DFT results

At the r²SCAN+rVV10 level, Mo3RuCo2Si3(11-20) surface [P3m1, #156] (thickness t = 3.9 Å) shows a calculated band gap of 0.00 eV.
In experiments on undoped HfSiO4 (amorphous), the band gap is 6.0 eV. According to TM, Sn replacing Hf (Sn_Hf) in hafnon (hafnium silicate) (1 out of 6) has a calculated widest gap near the Fermi level of 3.552 eV and a calculated gap between filled and empty levels of 3.552 eV.
At the PET-MAD-S 1.6 (machine-learned potential) level, RaPtBr2Cl4 [C2, #5] shows a highest zone-centre vibration of the computed cell of 306.3 cm⁻¹ and an energy of mixing from RaPtCl6 and RaPtBr6 in the R-3m structure of 8.214 meV/atom.
According to HSE06, NiAs-type niobium monosulfide(10-10) surface [P63/mmc, #194] (thickness t = 11.3 Å) has a density of states within about 0.2 eV of the Fermi level of 0.431 states/eV per atom.
According to LDA, Ru replacing Fe (Ru_Fe) (10-fold site) in Fe2Te [P-3m1, #164] (1 out of 16) has a density of states within about 0.4 eV of the Fermi level of 1.059 states/eV per atom, a spin polarisation near the Fermi level of -25.97 %, a net spin moment of the cell of 31.8 μB and a largest spin moment on one atom of 2.295 μB.
At the SevenNet-l3i5 (machine-learned potential) level, Cu substituting for Mn in MnPtNi2N [P4/mmm] (1 in 8) shows a substitution energy of 0.98 eV.
According to MACE-MPA-0 (machine-learned potential), the neutral Au vacancy (V_Au) in AuIn [P21/m, #11] (supercell size: 24 atoms, chemical potential limit: Au-rich) has a defect formation energy of 0.60 eV.
At the HSE06 level, Mg2RuIn(0001) surface [P63/mmc, #194] (thickness t = 4.2 Å) shows a work function of 3.35 eV.
According to optB88-vdW, Ir2NiO6(001) surface [P42/mnm, #136] (thickness t = 13.9 Å) has a density of states within about 0.2 eV of the Fermi level of 0.600 states/eV per atom, a spin polarisation near the Fermi level of -7.31 % and a largest spin moment on one atom of 1.255 μB.
At the PBEsol level, the (100) surface of Mg3Hf2TiN6 [C2/m] (19.8 Å film) shows a surface energy of 1.21 J/m2.
According to HSE06, Cu replacing Mg (Cu_Mg) in MgAg2TeSe4 [Imma, #74] (1 out of 4) has a substitution energy of 2.98 eV.
According to r²SCAN, a neutral Cu-on-Te antisite defect (Cu_Te) in Sc6CuTe2 [P-62m, #189] (27-atom simulation cell) has a mean outward shift of the defect site's first shell of neighbours of -0.072 Å and a largest shift of a host atom of 0.082 Å.
According to r²SCAN, ScAuAg [P4/nmm, #129] has a volume of 18.5 Å³/atom.
According to optB88-vdW, SrPbSn2O6 [I-42m, #121] has a volume of 14.1 Å³/atom.
At the r²SCAN level, NbVB(100) surface [I4/mmm, #139] (thickness t = 6.6 Å) shows a mean distance to the nearest neighbour of 2.289 Å, a distance between the film's outermost nuclei of 5.202 Å and a shortest distance between two atoms of 2.172 Å.
At the BEEF-vdW level, an isolated sheet of HfV2SnS8 [Pm, #6] (2-layer stack) shows a cleavage energy of 0.23 J/m2.
At the HSE06 level, GaAl4N2As3(11-20) surface [R3m, #160] (thickness t = 7.3 Å) (remark: doubtful: the cells may differ in a second way, such as a distortion that only some of them made, so their differences needn't come from the stated change) shows a calculated band gap of 2.10 eV.
At the r²SCAN level, the (100) surface of Sn2Te5 [C2/m] (5.8 Å film) shows a calculated smallest direct gap of 1.194 eV.
At the MACE-MPA-0 (machine-learned potential) level, InGa2P3(100) surface [C2, #5] (thickness t = 17.7 Å) shows a surface energy of 0.65 J/m2.
At the SCAN level, an isolated sheet of SnBiSe [P3m1, #156] (1-layer) shows a calculated band gap of 0.00 eV.
At the PBEsol level, W2Cr(001) surface [Cmcm, #63] (thickness t = 10.9 Å) shows a density of states within about 0.2 eV of the Fermi level of 0.817 states/eV per atom.
At the HSE06 level, AgCdInSe3(010) surface [Cm, #8] (thickness t = 4.3 Å) shows an electron affinity of 3.67 eV.
At the rev-vdW-DF2 level, W3AgRh8 [P1] (close pair) (remark: doubtful: it includes the strain energy of another functional's geometry) shows an interaction energy of the pair (negative for attraction) of -0.132 eV.
At the r²SCAN level, Zn replacing Nb (Zn_Nb) (site 3 of 3) in BaNb7O9 [P4/mmm, #123] (1 out of 14) shows a lattice constant a of 4.191 Å, a lattice constant c of 12.46 Å, a mean distance from the doped site to its 4 nearest neighbours of 2.217 Å and a change in volume per atom of -0.372 %.
According to PBEsol, W replacing Ta (W_Ta) (site 3 of 3) in Ta5CN4 [P-6m2, #187] (20% W substitution) has a density of states within about 0.4 eV of the Fermi level of 0.232 states/eV per atom.
According to HSE06, Ti replacing In (Ti_In) in InAl4BAs6 [P3m1, #156] (1 out of 4) has a calculated gap between filled and empty levels of 0.000 eV.
At the rVV10 level, Ga4Se3S [P-6m2, #187] shows an energy of formation of -0.60 eV/atom.
According to PBEsol, a neutral Nb-on-Hf antisite defect (Nb_Hf) in HfZr3NbN5 [I4mm, #107] (50-atom simulation cell) (remark: doubtful: the cells may differ in a second way, such as a distortion that only some of them made, so their differences needn't come from the stated change) has a density of states within about 0.4 eV of the Fermi level of 0.350 states/eV per atom.
According to r²SCAN+SOC, Ti3Zn2Ga [Cmmm] (remark: doubtful: it includes the strain energy of another functional's geometry) has an energy of formation of -0.35 eV/atom.
According to r²SCAN+SOC, Te replacing Se (Te_Se) in Sc2CuSe [P21/m, #11] (1 out of 8) (remark: doubtful: it includes the strain energy of another functional's geometry) has a substitution energy of 1.51 eV.
According to TASK, Mg replacing Li (Mg_Li) in lithium cyanide [Pnma, #62] (1 out of 16) has a net spin moment of the cell of 1 μB and a largest spin moment on one atom of 0.086 μB.
At the r²SCAN level, the (11-20) surface of MgYPt2Si2 [P-3m1] (10.5 Å film) shows a density of states within about 0.2 eV of the Fermi level of 0.487 states/eV per atom.